At the rev-vdW-DF2 level, the band of the O-H stretch of OH bonded to Ga (one mode per cell) at the reacting site before the step O-H* + O-SiH3* → (O)2SiH2* + H2 (earlier: SiH3(NiPr2) binds at O-H and loses NiPr2 as HNiPr2) on a-InGaZnO₄ with 6.9 surface OH sites per nm² (in-plane cell area of 1.2 nm²) (remark: not checked against measurements; one small patch, and a learned potential made the glass) shows an infrared intensity (per cell, field normal to the surface) of 3.3 km/mol. At the rev-vdW-DF2 level, the band of the Si-O stretch of OH bonded to Si (mixed with the motion of the slab's own bonds; bend of OH bonded to Si; the higher in wavenumber of 2 such; 6 modes per cell) at the reacting site after the step Zr-O-H* + HfCl4 → Zr-O-HfCl3* + HCl (earlier: ZrCl4 binds at O-H and loses Cl as HCl, then H2O replaces the grafted group's Cl with OH, releasing HCl (three times)) on α-cristobalite SiO2(101) with 4.9 single silanols per nm² (1.6 nm² cell) (remark: not checked against measurements; the product may have lower forms) shows an infrared intensity (per cell, field normal to the surface) of 44 km/mol. At the PBEsol level, the band of the Si-As stretch of AsH2 bonded to Si (mixed with the motion of the slab's own bonds; one mode per cell) at the reacting site after the step AsH3(g) → AsH2* + H* (at the two atoms of one dimer (bare Si and bare Sn)) on clean Si(001)-(2×1) surface (in-plane cell area of 2.4 nm²) (remark: not checked against measurements; the product may have lower forms; less sure, as it couples to atoms that were held) shows an infrared intensity (per cell, field normal to the surface) of 1.0 km/mol.